DFT results

Formula, Symmetry, Theory, Bulk modulus [GPa]
Ag2CaO4, "C2/c, No. 15", r2SCAN, 65